Computed values

Task: estimate the RPBE//r2SCAN+rVV10 result for the etch step (*Si)2(*SiH)Si(OH) + H2O(g) → (*Si)2Si(OH)2 + *SiH2 (H2O breaking the Si-Si dimer bond) on Si(100)-(2×1) slab, one OH plus one H per dimer, every OH on the same row side (simulation cell with a 1.18 nm² cross-section parallel to the surface) (remark: not checked against measurements).
Answer: E_ads of the reactant prior to reaction (more negative = stronger binding) -0.31 eV and reaction energy relative to the separated reactants -0.29 eV